Simulation summary

## Fe9O10 (space group P-1), element: Fe
r2SCAN, contact part results
Fe contact hyperfine field Bc: 29.0 T

## rhodium(III) oxide hydroxide (space group Pmn2_1)
PBE+D3 results
total magnetic moment per atom: 0.00 μ_B/atom

## TiTa (space group Pm-3m)
DFT (PBE) results
shear modulus: 22 GPa
Young's modulus E: 62 GPa

## KC4N3 (space group P-6m2)
r2SCAN meta-GGA results
computed min. direct gap: 1.72 eV

## Dy4Ir7Sn6 (space group I4mm)
r2SCAN meta-GGA results
formation enthalpy: -0.59 eV per atom

## Cu9O8 (space group P-1)
r2SCAN meta-GGA results
max. atomic moment: 0.59 μB
μ_0M_s: 0.00 T

## Li5Fe3F12 (space group P1)
r2SCAN+U results
formation enthalpy: -2.87 eV per atom

## RbCd3RhO5 (space group P2/m)
r2SCAN meta-GGA results
bulk modulus B0: 131 GPa

## SrFe2O4 (space group P2_1/c)
r2SCAN+U results
total magnetic moment per atom: 0.00 μ_B/atom

## Pd2ZnTl (space group I4/mcm)
r2SCAN meta-GGA results
formation enthalpy: -0.28 eV per atom

## (PH3S)(PH3Se) (space group P1)
r2SCAN+D4 results
formation enthalpy: -0.05 eV per atom

## Mn5Ge3N8 (space group P-4)
r2SCAN meta-GGA results
max. atomic moment: 3.70 μB
μ_0M_s: 0.19 T
absolute DOS spin polarization at EF: 100 %
energy gain of the FM state over the most stable alternative spin configuration: -260.4 meV per magnetic atom